r2SCAN gives interstitial H in amorphous In-Ga-Mg oxide (In:Ga:Mg = 1:1:1) (mean over O sites bonded to 1 Ga + 3 Mg) (remark: a learned potential made the glass; not checked against measurements) an energy referenced to the average over O sites, charge +1 of -0.10 eV.
PBEsol predicts that oxygen atoms inserted at random interstitial positions in TiSi2 (titanium disilicide) (space group Cmcm) (6.1 per 100 lattice sites, begun on the site that a later DFT search found) has a calculated density of 4.07 g/cm³ and a (V − V_perfect)/V_perfect at equal number of lattice sites (uncertainty ≥ 0.5 pp) of 4.4 %.
ωB97M-V/SMD//B3LYP-D4 gives the third intermediate in the aqueous cleavage of the Si-O bond of Si(NH2)3-OSiH3 (a cluster model of silicon oxynitride) by HF2⁻ with NH4⁺ (3 further explicit waters, etchant at 1 mol/L, its parts already together, associative path; at this point: adduct) a Si-O Wiberg bond order (bond to the leaving group) of 0.56, an IAO charge on the central Si atom of 1.79 e, an IAO charge on the leaving O of -1.04 e and a Si-F WBO (newly formed bond) of 0.47.
LAK on r2SCAN geometries predicts that an O atom (bonded to 4 In; 3.21 Å from the defect) at interstitial H (charge +1; as a hydroxyl; nearest metals Zn at 2.5 Å, In at 2.5 Å, In at 2.8 Å, In at 2.9 Å and Ga at 2.9 Å) in amorphous In-Ga-Zn oxide (In:Ga:Zn = 3:1:2) (remark: such values missed their lab check; a learned potential made the glass) has a C_Q (e²qQ/h) of ¹⁷O of -1.49 MHz.